With PBEsol, we obtain for a neutral gallium-on-iridium antisite defect (GaIr) (4-fold site) in Ga4ZnIr3Ca2 (P-4m2) (vs. pure elements, 30 atoms/cell) an E_form of 0.10 eV.
Calculations on a neutral gallium interstitial (Ga_i) in Ga6As5Sb (Pmm2) (vs. pure elements, 24 atoms/cell) with HSE06 (remark: doubtful: it includes the strain energy of another functional's geometry) yield an E_form of 3.06 eV.
With r²SCAN+D3(BJ), we obtain for a neutral indium-on-aluminum antisite defect (InAl) (site 2 of 5) in Al5In2AsSb6 (Imm2) (vs. pure elements, 28 atoms/cell) (remark: doubtful: it includes the strain energy of another functional's geometry) an E_form of 0.03 eV.
Calculations on a neutral cadmium vacancy (VCd) in CdTi2C MAX phase (vs. pure elements, 32 atoms/cell) with MACE-MPA-0 (machine-learned potential) yield an E_form of 1.50 eV.
With r2SCAN, we obtain for a neutral gallium vacancy (VGa) (site 1 of 3) in Ga7Ag2Sr3 (C2/m) (vs. pure elements, 36 atoms/cell) an E_form of 1.27 eV.
With rMS-RPBEl, we obtain for a neutral cobalt vacancy (VCo) in InCo4Se8 (F-43m) (vs. pure elements, 26 atoms/cell) (remark: doubtful: it includes the strain energy of another functional's geometry) an E_form of 2.65 eV.
With r²SCAN+rVV10, we obtain for a neutral lead-on-calcium antisite defect (PbCa) in PbCaSr2S4 (P2/m) (vs. pure elements, 32 atoms/cell) (remark: doubtful: it includes the strain energy of another functional's geometry) an E_form of 3.50 eV.
With LDA, we obtain for a neutral Hf vacancy in NaAu3HfTe4 (P-43m) (36-atom cell, from the pure elements) (remark: doubtful: it includes the strain energy of another functional's geometry) an E_form of 4.61 eV.
Calculations on a neutral gallium vacancy (VGa) (site 4 of 6) in AlGa6InP8 (P1) (vs. pure elements, 32 atoms/cell) with HSE06 (remark: doubtful: it includes the strain energy of another functional's geometry) yield an E_form of 3.24 eV.
With BLYP, we obtain for a neutral In vacancy (site 3 of 4) in In4Ga2P3As3 (Pm) (24-atom cell, from the pure elements) (remark: doubtful: it includes the strain energy of another functional's geometry) an E_form of 1.72 eV.
With HSE06, we obtain for a neutral palladium vacancy (VPd) (site 2 of 4) in In2Pd9Y (P4/mmm) (vs. pure elements, 24 atoms/cell) (remark: doubtful: it includes the strain energy of another functional's geometry) an E_form of 1.25 eV.
Calculations on a neutral indium vacancy (VIn) (site 1 of 2) in SnIn3 (P4/mmm) (supercell size: 32 atoms, chemical potential limit: In-rich) with PBEsol (remark: doubtful) yield an E_form of 0.46 eV.